an unsupported 12-cation-layer ZrO2 (210) slab cleaved from the antipolar Pbca phase (indices based on a 10.1 × 5.3 × 5.1 Å unit cell, bare surfaces) was studied in r2SCAN+rVV10 (remark: not checked against measurements; the k-mesh can miss a band edge), where its two-surface average ionization energy (IE) equals 5.89 eV, its mean of the top- and bottom-surface EAs equals 1.91 eV and its computed energy gap (counting any surface states) equals 3.97 eV.

a substrate-free Hf0.5Zr0.5O2 film 2 cation layers thick, cut parallel to the (111) plane of the non-polar Pbcn crystal (indices based on a 4.9 × 5.7 × 5.2 Å unit cell, layered Hf/Zr ordering, bare surfaces) was studied in HSE06 on r2SCAN+rVV10 geometries (remark: this method missed its lab check; it may have no barrier to the lower form; only metastable; the k-mesh can miss a band edge), where its ionization energy (IE) from the bulk VBM to the higher of the two faces' vacuum levels equals 8.32 eV and its bulk-referenced ionization potential on the side with the lower vacuum level equals 8.09 eV.

an isolated slab with 3 metal-atom layers built from bulk ferroelectric Pca21 HfO2 in the (111) orientation (c as the polar axis, 4 O removed from each side per 45 Å² cell, 2 F added for every O removed) was studied in one-shot HSE06 on r2SCAN+rVV10 orbitals and geometries (remark: not checked against measurements; it may have no barrier to the lower form; only metastable; the k-mesh can miss a band edge), where its ionization potential E_vac − E_VBM at the positively polarized surface equals 10.32 eV, its ionization energy of the negative polar surface equals 10.96 eV, its depth of the conduction band minimum below the vacuum level of the positive polar face equals 3.79 eV, its depth of the conduction band minimum below the vacuum level of the negative polar face equals 4.44 eV and its computed energy gap (counting any surface states) equals 6.53 eV.